DFT results

Q: What does LDA give for the AlTa3 (110) surface (#63)?
A: The γ_surf is 2.5 J m-2.

Q: What does r2SCAN+U give for the CMn16O48Si15 (11-1) surface (#1)?
A: The γ_surf is 0.8 J m-2.

Task: estimate the r2SCAN+U result for the double perovskite Ba2MnMoO6 (111) surface (#225).
Answer: γ_surf 1.0 J m-2

Q: What does r2SCAN give for the Nb4NiSi (102) surface (#124) (NM calculation)?
A: The γ_surf is 2.7 J m-2.

Task: estimate the r2SCAN result for the (001) surface of Hf3FeSi3 (C2/m).
Answer: γ_surf 1.9 J m-2

Q: What does r2SCAN+rVV10 give for the (210) surface of TiNiSi-type LaPtSn (Pnma)?
A: The γ_surf is 1.2 J m-2.

Task: estimate the r2SCAN result for the (112) surface of SrCaYBiO6 (P-1).
Answer: γ_surf 1.2 J m-2

Task: estimate the r2SCAN result for the MgNSc3 (210) surface (#221).
Answer: γ_surf 1.6 J m-2

Task: estimate the r2SCAN+U+rVV10 result for the Ba2CuF6 (101) surface (#64).
Answer: γ_surf 0.7 J m-2

Task: estimate the r2SCAN result for the Au31NaS16 (02-21) surface (#166).
Answer: γ_surf 0.5 J m-2

Task: estimate the r2SCAN result for the beta-SiZr (010) surface (#63).
Answer: γ_surf 2.1 J m-2

Task: estimate the r2SCAN result for the L21 Co2FeGa (110) surface.
Answer: γ_surf 2.2 J m-2

Q: What does r2SCAN give for the La16SbSi11 (310) surface (#81)?
A: The γ_surf is 1.0 J m-2.

Q: What does r2SCAN give for the CoTe2Y6 (011) surface (#38)?
A: The γ_surf is 0.6 J m-2.

Q: What does r2SCAN give for the AlCoV (010) surface (#63)?
A: The γ_surf is 2.1 J m-2.

Q: What does r2SCAN+rVV10 give for the (11-2) surface of ScInS3 (C2/m)?
A: The γ_surf is 0.5 J m-2.

Task: estimate the r2SCAN result for the CuIn5S4Se4 (100) surface (#216).
Answer: γ_surf 0.2 J m-2

Q: What does r2SCAN give for the OZnZr3 (001) surface (#63)?
A: The γ_surf is 1.9 J m-2.

Q: What does r2SCAN give for the ordered Cd0.8Zn0.2Te (11-20) surface (#160)?
A: The γ_surf is 0.3 J m-2.

Task: estimate the r2SCAN result for the (211) surface of MnPd3Cu4 (Im-3m).
Answer: γ_surf 1.7 J m-2

Task: estimate the r2SCAN+D4 result for the (11-1) surface of As2TeSe6 (C2/m).
Answer: γ_surf 0.2 J m-2

Task: estimate the r2SCAN result for the GaNb4Ni (332) surface (#124) (NM calculation).
Answer: γ_surf 2.5 J m-2

Task: estimate the r2SCAN result for the (001) surface of Au2CdSn (P21/m) (remark: perhaps lowered by a distortion).
Answer: γ_surf 0.6 J m-2

Q: What does r2SCAN give for the B4Ir5Lu2 (021) surface (#69)?
A: The γ_surf is 2.2 J m-2.

Q: What does r2SCAN+rVV10 give for the Ir4Si5 (110) surface (#11)?
A: The γ_surf is 1.9 J m-2.

Q: What does r2SCAN give for the IrMn3Ta2 (01-12) surface (#166)?
A: The γ_surf is 2.6 J m-2.

Q: What does r2SCAN give for the (013) surface of Sr3(BO3)2 (Pnnm)?
A: The γ_surf is 0.6 J m-2.

Q: What does PBEsol give for the MgRh3 (010) surface (#44)?
A: The γ_surf is 2.2 J m-2.

Q: What does r2SCAN give for the (221) surface of Ba2CoMoO6 (Fm-3m)?
A: The γ_surf is 0.9 J m-2.

Q: What does r2SCAN give for the Ir3Zr5 (10-10) surface (#178)?
A: The γ_surf is 1.9 J m-2.

Q: What does r2SCAN give for the (-115) surface of Sr6Nb2O11 (P1)?
A: The γ_surf is 1.0 J m-2.

Q: What does r2SCAN give for the (201) surface of LiMg6GaO8 (P4/mmm) (remark: may be polar)?
A: The γ_surf is 1.4 J m-2.